Computed values

LaPd8Cu4 (space group I4/mmm), (100) surface | r²SCAN | adsorption energy of F by r2SCAN -1.147 eV
Ba2GaSnN(10-1) surface (space group #11) | r²SCAN | work function 3.05 eV
NaNbN2(10-17) surface (space group #166) | r²SCAN | surface energy 0.92 J/m²
Sr7Ag8Mg(AsO4)8 (space group #8) | HSE | magnetic moment 0.00 μB per atom
Ba2ZnS3 (space group #62), neutral vacancy on the S sublattice, S-rich regime | r²SCAN | formation energy 3.63 eV
TaPtTe5 (space group Cmcm), (010) surface | r2SCAN+rVV10 | work function 4.87 eV
Ca3LaCr2Ti2O12 (space group #1) | r2SCAN+U | formation energy -3.18 eV per atom
Sr11SnV24O72 (space group Pm) | r²SCAN | formation energy -2.77 eV per atom
TaNbO5 (space group #62) | r²SCAN | formation energy -2.90 eV per atom
Pr2CuAg (space group #123) | r²SCAN (remark: 4f levels left out) | calculated band gap 0.00 eV
Li2ZrS3 (space group C2/m) | r2SCAN+rVV10, without spin-orbit coupling, averaged at 300 K, over all directions | mean hole mass 0.91 mₑ
ScTi5N6 (space group C2/m) | r2SCAN+rVV10 | shear modulus 199 GPa | Young's modulus 485 GPa